HSE06-D3(BJ) gives the band of the bend of OH bonded to Hf and Si (one mode per cell) at the reacting site after the step O-HfCl3* + H2 → O-HfHCl2* + HCl (earlier: HfCl4 binds at O-H and loses Cl as HCl) on low-cristobalite SiO2(101) (single-silanol coverage: 4.9 nm⁻²) (1.6 nm² surface cell) (remark: not checked against measurements; the product may have lower forms) an infrared intensity (per cell, field normal to the surface) of 180 km/mol.